Computed values

[r2SCAN] La3IrAu (Cmcm): permittivity at 633 nm (ε1) = -8.4, permittivity at 633 nm (ε2) = 13
[r2SCAN+U shifted to the HSE06 gap] Cs2CuFe3F12 (P-1): refractive index at 589 nm (at 52° from b) = 1.59, refractive index at 589 nm (at 31° from c) = 1.63, refractive index at 589 nm (at 13° from a) = 1.68
[r2SCAN] Y-Hf-Cu compound YHfCu2 (P4/mmm): states at the Fermi level per eV per atom of its element (Y 4d) = 0.88, states at the Fermi level per eV per atom of its element (Hf 5d) = 1.31, states at the Fermi level per eV per atom of its element (Cu 3d) = 0.15
[r2SCAN] RbNaRe2O8 (rubidium sodium rhenium oxide) (C2/m): distance to the next valence band = 0.00 eV
[r2SCAN] Be2(BO3)(OH) (Pbca): elastic constant (C44) = 71.8 GPa, elastic constant (C55) = 91.8 GPa, elastic constant (C66) = 50.8 GPa
[r2SCAN] La-Pt-Al compound La2Pt4Al5 (Fmmm): formation energy = -1.08 eV/atom
[r2SCAN] HfTi2Te (hafnium titanium telluride) (Pnma): mean Bader charge (Hf) = 0.70 e, mean Bader charge (Ti) = 0.51 e, mean Bader charge (Te) = -1.72 e
[r2SCAN] LiSr2B5O10 (P21/m): distance to the next valence band = 0.00 eV
[r2SCAN+rVV10] Cs2U3Se8 (cesium uranium selenide) (C2/m): theoretical band gap = 0.11 eV
[r2SCAN+SOC] Na5AlO4 (sodium aluminum oxide) (Pmmn): valence spin splitting = 0.00 meV, valence spin splitting coefficient α = 0.00 eV Å, conduction spin splitting = 0.00 meV, conduction spin splitting coefficient α = 0.00 eV Å
[r2SCAN] Ba2PuHfN4 (barium plutonium hafnium nitride) (P4mm): theoretical least direct gap = 0.48 eV, theoretical band gap with spin-orbit coupling = 0.22 eV
[r2SCAN] Y-Co-Pd compound Y2CoPd (P4/mmm): electrons per atom (filled shells, Y 4d) = 2.1, band centre from the Fermi level (filled shells, Y 4d) = -2.08 eV, electrons per atom (filled shells, Co 3d) = 7.8, band centre from the Fermi level (filled shells, Co 3d) = -1.92 eV, electrons per atom (filled shells, Pd 4d) = 9.3, band centre from the Fermi level (filled shells, Pd 4d) = -3.47 eV
[r2SCAN] Ca4Hg3Sb (calcium mercury antimonide) (I4/mmm): states at Fermi level with spin-orbit coupling = 0.32 per eV per atom
[r2SCAN] Ba-Au-Ga compound BaAuGa2 (R-3m): permittivity at 633 nm (ε1) = -4.1, permittivity at 633 nm (ε2) = 8.2
[r2SCAN] AuGeSi (Pmm2): states at the Fermi level per eV per atom of its element (Au 5d) = 0.051, states at the Fermi level per eV per atom of its element (Ge 4s) = 0.023, states at the Fermi level per eV per atom of its element (Ge 4p) = 0.18, states at the Fermi level per eV per atom of its element (Si 3p) = 0.17
[r2SCAN] CdAl4As4S (R3m): electrons per atom (filled shells, Cd 4d) = 10, band centre from the valence band top (filled shells, Cd 4d) = -8.34 eV, electrons per atom (filled shells, Al 3p) = 1.7, electrons per atom (filled shells, As 4s) = 1.4, band centre from the valence band top (filled shells, As 4s) = -10.64 eV, electrons per atom (filled shells, As 4p) = 4.0
[r2SCAN+rVV10] Tl6BrCl5 (C2/m): mean Bader charge (Tl) = 0.72 e, mean Bader charge (Br) = -0.66 e, mean Bader charge (Cl) = -0.73 e
[r2SCAN] Tc3NiP4 (technetium nickel phosphide) (Pm): mean interband ε2 from 800 to 2500 nm = 21
[r2SCAN+U] MnRuO4 (I41md): elastic constant (C11) = 410 GPa, elastic constant (C12) = 3.0 GPa, elastic constant (C13) = 149 GPa, elastic constant (C33) = 434 GPa, elastic constant (C44) = 127 GPa, elastic constant (C66) = 37.2 GPa
[r2SCAN] ZrCo5P2 (Immm): log moment slope with log volume = 13.9, hydrostatic bulk modulus = 213 GPa
[r2SCAN] Y-Pd-In compound YPd9In2 (P4/mmm) (remark: metallic, and in good metals electrons carry most of the heat): bulk over shear modulus = 3.41, longitudinal sound speed = 4.42 km/s, transverse sound speed = 2.03 km/s, mean sound speed = 2.28 km/s, Debye temperature = 268 K, minimum lattice thermal conductivity = 0.73 W/(m K)
[r2SCAN] Mg-Ir-Ga compound Mg6IrGa2 (P-62m): elastic constant (C11) = 125 GPa, elastic constant (C12) = 36.1 GPa, elastic constant (C13) = 34.2 GPa, elastic constant (C33) = 97.6 GPa, elastic constant (C44) = 36.3 GPa
[r2SCAN] Sc-Cu-Zn compound ScCu8Zn4 (I4/mmm): formation energy = -0.11 eV/atom
[r2SCAN shifted to the HSE06 gap] Ba2HoPaO6 (barium holmium protactinium oxide) (Fm-3m): onset of direct absorption at 10 per μm = 6.59 eV, direct absorption at 589 nm = 0.00 per μm, efficiency of an ideal solar cell 0.5 μm thick by direct absorption = 0.0 %